DFT results

the second transition state in the aqueous oxidation of the Ge-Si bond of GeH2(SiH3)-SiH3 (a cluster model of SiGe) by HO2⁻ (1 further explicit water, etchant at 1 mol/L, multistep oxidation; at this point: Ge-O forms, Ge-Si breaks and O-O breaks) was studied in B3LYP-D4/C-PCM, where its germanium–silicon separation along the bond to the leaving group equals 2.603 angstrom, its magnitude of the imaginary wavenumber equals 415 cm^-1, its r(Ge–O, forming) equals 2.646 angstrom and its angle between the incoming and leaving groups at the reaction center equals 39 deg.
Within B3LYP-D4/C-PCM, Ge(SiH₃)F₂-SiH₃ dissolved in water (bond at the dash intact, prior to any attack) is found to have a germanium–silicon separation along the bond to the leaving group of 2.411 angstrom.
the third transition state in the aqueous oxidation of the Ge-Si bond of Ge(GeH3)2(OH)-SiH3 (a cluster model of SiGe) by HO2⁻ (3 further explicit waters, etchant at 1 mol/L, multistep oxidation; at this point: Ge-O forms and O-O breaks) was studied in B3LYP-D4/C-PCM, where its germanium–silicon separation along the bond to the leaving group equals 2.815 angstrom, its magnitude of the imaginary wavenumber equals 142 cm^-1, its r(Ge–O, forming) equals 2.795 angstrom and its angle between the incoming and leaving groups at the reaction center equals 36 deg.
Within B3LYP-D4/C-PCM, the second TS in the Ge-Si bond-breaking reaction of the SiGe model cluster GeH(SiH₃)₂-SiH₃ with OH⁻(aq) (3 further explicit waters, etchant at 1 mol/L, direct path with no adduct; at this point: H transfer) is found to have a germanium–silicon separation along the bond to the leaving group of 4.088 angstrom and a magnitude of the imaginary wavenumber of 1216 cm^-1.
Within B3LYP-D4/C-PCM, the intermediate in the aqueous cleavage of the Ge-Si bond of GeH2(SiH3)-SiH3 (a cluster model of SiGe) by water (helped by F⁻) (3 further explicit waters, etchant at 1 mol/L, direct path with no adduct; at this point: with the bond broken and a new group on the center) is found to have a germanium–silicon separation along the bond to the leaving group of 4.282 angstrom, a d(Ge–O) of the new bond of 1.839 angstrom and a new bond–leaving group bond angle of 83 deg.
Within B3LYP-D4/C-PCM, the TS1 structure on the aqueous-phase pathway for Ge–Si scission of GeH(SiH₃)F-SiH₃ (a molecular model of SiGe) by the HF₂⁻ anion (3 further explicit waters, etchant at 1 mol/L, associative path; at this point: Ge-F forms) is found to have a germanium–silicon separation along the bond to the leaving group of 2.395 angstrom, a magnitude of the imaginary wavenumber of 74 cm^-1, a r(Ge–F, forming) of 3.218 angstrom and an angle between the incoming and leaving groups at the reaction center of 64 deg.
the first transition state in the aqueous cleavage of the Ge-Si bond of Ge(OH)3-SiH3 (a cluster model of SiGe) by HF (3 further explicit waters, etchant at 1 mol/L, associative path; at this point: Ge-F forms and 2 H transfers) was studied in B3LYP-D4/C-PCM, where its germanium–silicon separation along the bond to the leaving group equals 2.384 angstrom, its magnitude of the imaginary wavenumber equals 633 cm^-1, its r(Ge–F, forming) equals 2.483 angstrom and its angle between the incoming and leaving groups at the reaction center equals 75 deg.
the second transition state in the aqueous cleavage of the Ge-Si bond of Ge(OSiH3)(SiH3)2-SiH3 (a cluster model of SiGe under its native oxide) by F⁻ (3 further explicit waters, etchant at 1 mol/L, associative path; at this point: Ge-O forms and Ge-Si breaks) was studied in B3LYP-D4/C-PCM, where its germanium–silicon separation along the bond to the leaving group equals 3.211 angstrom, its magnitude of the imaginary wavenumber equals 78 cm^-1, its r(Ge–O, forming) equals 2.904 angstrom and its angle between the incoming and leaving groups at the reaction center equals 104 deg.
Within B3LYP-D4/C-PCM, the Ge-Si scission intermediate (SiGe model cluster: GeH₃-SiH₃, etching species: OH⁻, solvent: water) (3 further explicit waters, etchant at 1 mol/L, direct path with no adduct; at this point: with the bond broken and a new group on the center) is found to have a germanium–silicon separation along the bond to the leaving group of 4.490 angstrom, a d(Ge–O) of the new bond of 1.824 angstrom and a new bond–leaving group bond angle of 39 deg.
Within B3LYP-D4/C-PCM, intermediate 1 in the scission of the Ge-Si bond of SiGe (cluster model GeH(OH)₂-SiH₃) by HF in an aqueous medium (3 further explicit waters, etchant at 1 mol/L, associative path; at this point: adduct) is found to have a germanium–silicon separation along the bond to the leaving group of 2.386 angstrom, a d(Ge–F) of the new bond of 2.099 angstrom and a new bond–leaving group bond angle of 87 deg.
the second transition state in the aqueous cleavage of the Ge-Si bond of GeH(SiH3)(OH)-SiH3 (a cluster model of SiGe) by HF (3 further explicit waters, etchant at 1 mol/L, associative path; at this point: Ge-Si breaks and 2 H transfers) was studied in B3LYP-D4/C-PCM, where its germanium–silicon separation along the bond to the leaving group equals 3.773 angstrom and its magnitude of the imaginary wavenumber equals 750 cm^-1.
the TS1 structure on the aqueous-phase pathway for Ge–Si scission of GeH₂(OH)-SiH₃ (a molecular model of SiGe) by the OH⁻ anion (3 further explicit waters, etchant at 1 mol/L, associative path; at this point: Ge-O forms and H transfer) was studied in B3LYP-D4/C-PCM, where its germanium–silicon separation along the bond to the leaving group equals 2.387 angstrom, its magnitude of the imaginary wavenumber equals 765 cm^-1, its r(Ge–O, forming) equals 2.426 angstrom and its angle between the incoming and leaving groups at the reaction center equals 82 deg.